First-principles data

| Formula | Space group | System | Functional | Poisson's ratio from the Hill-averaged bulk and shear moduli | Polycrystalline P-wave velocity [km s⁻¹] | Isotropic aggregate VS [km s⁻¹] | θD from the mean sound velocity [K] |
|---|---|---|---|---|---|---|---|
| Hf6SnSi | Pm-3 | - | HSE | 0.323 | 3.856 | 1.970 | 239.0 |
| BaGaO3 | Pm-3m | - | GGA-PBEsol | 0.346 | 5.535 | 2.683 | 384.3 |
| Ag7Cu | Fm-3m | - | GGA-PBEsol | 0.348 | 4.094 | 1.979 | 262.6 |
| HgCd2Te3 | Cm | with the lattice vectors of HgZn2Te3 | PET-OMAD-S (machine-learned potential) | 0.376 | 2.684 | 1.198 | 129.5 |
| CuNi3S4 | P-43m | - | GGA-PBEsol | 0.324 | 4.120 | 2.104 | 281.3 |
| IrSe2 | Pa-3 | - | LDA | 0.305 | 4.886 | 2.588 | 326.5 |
| TaW2 | Fd-3m | - | GGA-PBEsol | 0.353 | 4.706 | 2.242 | 291.7 |
| MgNbOsAl | F-43m | - | N12 | 0.308 | 5.537 | 2.917 | 391.3 |
| LiTiRhPb | F-43m | on the lattice of LiZrRhPb | HSE | 0.339 | 3.878 | 1.915 | 248.4 |
| NiAg7 | Fm-3m | - | MACE-MPA-0 (machine-learned potential) | 0.345 | 3.675 | 1.786 | 231.5 |
| Sn3CdS4 | Pm-3m | - | r²SCAN | 0.287 | 4.466 | 2.442 | 283.8 |
| NbAgCu4 | F-43m | - | HISS | 0.297 | 5.155 | 2.768 | 386.8 |